LaH2F in P63mc, No. 186 / HSE06 / density ρ 5.285 g/cm^3 / average nearest-neighbor distance ⟨d_NN⟩ 2.351 Å / mean separation ⟨d⟩ between fluorine and its 9 closest neighbors 2.585 Å / mean separation ⟨d⟩ between hydrogen and its 9 closest neighbors 2.510 Å
Ti5AlPb2 in I4/mcm, No. 140, (100)-oriented surface, film thickness 10.6 Å / PET-MAD-S 1.6 (machine-learned potential) / surface energy 1.59 J m-2